First-principles data

Crystal, Symmetry, Method, Result
tetragonal Zr2Nb2Pd, I4/mmm, r2SCAN, ⟨V_Bader⟩(Zr) 16.0 Å3; ⟨V_Bader⟩(Nb) 20.0 Å3; ⟨V_Bader⟩(Pd) 23.3 Å3
tetragonal CaMg14MnO16, P4/mmm, r²SCAN+U, energy separation to the next valence band of the same spin 0.01 eV
rhombohedral LaPt9In2, R-3m, r2SCAN, modulus of the indium nuclear quadrupole coupling e²Qq/h 42.1 MHz; highest-frequency In NQR line 7.01 MHz
hexagonal Ba3GaN3, P63/m, r2SCAN, Pugh's ductility index (B/G) 2.01; compressional wave velocity 3.70 km/s; transverse sound velocity 2.02 km/s; mean sound velocity vm 2.26 km/s; Debye temperature (ΘD) 237 K; minimum lattice thermal conductivity κ_min 0.53 W/m-K
rhombohedral La2CSe, R-3m, r2SCAN, Pugh's ductility index (B/G) 1.79; compressional wave velocity 4.86 km/s; transverse sound velocity 2.75 km/s; mean sound velocity vm 3.06 km/s; Debye temperature (ΘD) 312 K; minimum lattice thermal conductivity κ_min 0.68 W/m-K
Ca3Au2Ga, P4/mmm, r2SCAN, interband contribution to ε2 at 0.5 eV 73; interband contribution to ε2 at 0.75 eV 32; interband contribution to ε2 at 1 eV 15; interband contribution to ε2 at 1.25 eV 9.1; interband contribution to ε2 at 1.5 eV 8.9; interband contribution to ε2 at 2 eV 4.6
monoclinic RbYI4, C2/c, r²SCAN+rVV10, ΔE_hull 61 meV per atom; E_coh 3.44 eV atom⁻¹; mass per unit volume 3.42 g/cm^3; ΔHf (incl. SOC) -1.591 eV atom⁻¹
orthorhombic CuSbF7, Imma, r²SCAN+U, principal EFG component Vzz at the Cu site 24.7 ×10²¹ V/m²; quadrupole asymmetry parameter for copper 0.01; modulus of the copper nuclear quadrupole coupling e²Qq/h 131 MHz; highest-frequency Cu NQR line 65.7 MHz; principal EFG component Vzz at the Sb site -12.6 ×10²¹ V/m²; quadrupole asymmetry parameter for antimony 0.27
Tl2PbSiTe4, I-42m, r²SCAN+rVV10, DOS effective mass md* of the conduction band 1.4 mₑ; effective density of states for electrons at room temperature 4.2e+19 cm⁻³; gap to the next-higher conduction band 0.21 eV; hole mass 0.72 mₑ; hole density-of-states effective mass 1.3 mₑ; effective density of states for holes at room temperature 3.8e+19 cm⁻³
orthorhombic YRh6Zn5, Immm, r2SCAN, "real dielectric function ε1(633 nm) -0.76; optical dielectric constant (imaginary part, 633 nm) 17"
SrZrSe3, Pnma, r²SCAN+rVV10, incompressibility K 51.8 GPa
tetragonal KBaSeBr, P4/mmm, r²SCAN+rVV10, E(VB) − E(VB−1) 0.00 eV
orthorhombic Sr6InGa2, Immm, r2SCAN, saturation magnetic polarisation Js 0.011 T; spin polarization at the Fermi level 7 %
AuPbSb, P63mc, r²SCAN+rVV10, N_5d(EF) of Au in states/(eV·Au atom) 0.048; N_6s(EF) of Pb in states/(eV·Pb atom) 0.009; N_6p(EF) of Pb in states/(eV·Pb atom) 0.25; N_5s(EF) of Sb in states/(eV·Sb atom) 0.034; N_5p(EF) of Sb in states/(eV·Sb atom) 0.25
B1 HoP, -, r2SCAN, 5d orbital population per Ho atom (occupied states) 2.0; 3p orbital population per P atom (occupied states) 4.0; occupied P 3p band center relative to the Fermi level -2.25 eV
orthorhombic CaCoGe2, Cmcm, r2SCAN, formation energy per atom -0.41 eV atom⁻¹